Simulation summary

* wurtzite GaN co-doped with Zn (4.17% of cation sites) and Ge (4.17% of cation sites), stress-free, one quasi-random Ga44Zn2Ge2N48 cell: r2SCAN (remark: not checked against measurements) static k value perpendicular to the c-axis at fixed strain 9.72, ε33^S (static) 10.75
* wurtzite AlN with Zn on 8.33% of the cation sites and V on 4.17% of the cation sites, stress-free, one quasi-random Al42Zn4V2N48 cell: r2SCAN static k value perpendicular to the c-axis at fixed strain 8.71, ε33^S (static) 10.27